DFT results

Compound, Space group, System, Theory, Remark, Result, experiment
Ca2IrBiO6, "P-1, triclinic", in the Sr2IrBiO6 lattice, r2SCAN meta-GGA, doubtful, magnetic moment 0.20 Bohr magnetons per atom, -
TiW, "I41/amd, tetragonal", -, GGA-PBEsol, -, volume per atom 15.7 Å³/atom, -
Ba2CuNi3P8, "P-4m2, tetragonal", "ε_[110] = -3.6%, uniaxial", GGA-PBEsol, -, volume per atom 17.3 Å³/atom, -
BaCuTe2, "P4/nmm, tetragonal", -, r2SCAN meta-GGA, -, unit-cell parameter a 4.910 Å; c-axis lattice parameter 10.31 Å; ρ_calc 6.092 g/cm3; average distance from each atom to its closest neighbor 2.837 Å; shortest bond length from Cu to its first coordination sphere 2.551 Å; first-shell Cu bond distance (max.) 2.717 Å, -
Os2CoGe, F-43m, -, SevenNet-0 (machine-learned potential), -, volume per atom 13.6 Å³/atom, -
SnC2O4, C2/c, -, HSE06+BSE, -, E_B of the lowest-lying direct exciton 1.545 eV; excitation energy of the lowest-lying bright excitonic state 2.899 eV, -
Sc3BiO, "Pm-3m, cubic", -, LAK, -, mean density of states in a window of roughly ±0.2 eV centred on E_F 1.139 states/eV per atom, -
NbPd2, Immm, -, GGA-PBEsol, -, volume per atom 15.2 Å³/atom, -
AgInS2, "R-3m, rhombohedral", -, HSE06 hybrid DFT, -, calculated bandgap energy 0.91 eV, AgInS2 (phase not stated): band gap 1.87 eV (approximate)
FeS, P63/mmc, on the lattice of VS, PBEsol+SOC, -, mean density of states in a window of roughly ±0.2 eV centred on E_F 1.143 states/eV per atom; largest on-site spin moment 2.124 μ_B; largest orbital moment magnitude on any atom 0.045 μ_B, "unstrained FeS (NiAs type, P63/mmc): ordered moment 4 μB (for Fe)"
Sc3Ti3Rh4In6, "Amm2, orthorhombic", -, GGA-PBEsol, -, calculated bandgap energy 0.00 eV, -
SrBr2, "P63/mmc, hexagonal", -, r2SCAN meta-GGA, -, formation energy -2.37 eV atom⁻¹, SrBr2 (P4/n): formation enthalpy -171.7 kcal/mol (298 K)
Fe2Rh5Pt, I4/mmm, -1.5% biaxial strain in the (001) plane, OFR2, -, mean density of states in a window of roughly ±0.2 eV centred on E_F 0.865 states/eV per atom; spin polarisation in the vicinity of the Fermi level 13.07 %; largest on-site spin moment 3.126 μ_B, -
Nb2Ti3V4, "P-3m1, trigonal", "+2% equibiaxial strain in (0001), other strain components zero", AM05, -, mean density of states in a window of roughly ±0.2 eV centred on E_F 1.242 states/eV per atom, -
Ba3OS2, "P-3m1, trigonal", "ordered, space group P-3m1, 17% unlike pairs", LDA (VWN), doubtful: it includes the strain energy of another functional's geometry, relative energy taking the P-3m1 atomic ordering with 33% unlike-species pairs as zero -0.846 meV per atom, -
Mg4Pt2GaPb, "P-6m2, hexagonal", -, DFT-LDA, -, volume per atom 18.6 Å³/atom, -
GeSi10C5, "P3m1, trigonal", P = 16 GPa, GGA-PBEsol, -, calculated bandgap energy 0.00 eV, -
In7N3Sb2As2, "P1, triclinic", P = 2 GPa, PET-MAD-S 1.6 (machine-learned potential), -, volume per atom 22.7 Å³/atom, -
AgIn2AsS2, I-4m2, -, PET-MAD-S 1.6+D3(BJ) (machine-learned potential), -, bulk modulus B 57 GPa, -
Cu2HgGeSe2Te2, "Amm2, orthorhombic", "ε_[100] = +2.4%, uniaxial", r2SCAN meta-GGA, -, first-shell Cu bond distance (max.) 2.590 Å; average lateral strain -0.795 %, -
Hf3Zr3Ru4Ir2, "P4/mmm, tetragonal", -, HSE06 hybrid DFT, -, mean density of states in a window of roughly ±0.4 eV centred on E_F 0.392 states/eV per atom, -
Ag2CuAl5, "Cmmm, orthorhombic", -, PET-MAD-S 1.6 (machine-learned potential), -, bulk modulus B 96 GPa, -
Ga2Al3BAs6, "Cm, monoclinic", -, GFN1-xTB (tight binding), without LO-TO splitting, highest Γ-point phonon frequency 504 cm^-1, -
MgBr2, "Fm-3m, cubic", -, PET-OMAD-S (machine-learned potential), doubtful: the cell is unstable against strain in DFT, elastic stiffness coefficient c11 117.7 GPa; elastic stiffness coefficient c12 16.61 GPa; elastic stiffness coefficient c44 -17.99 GPa, -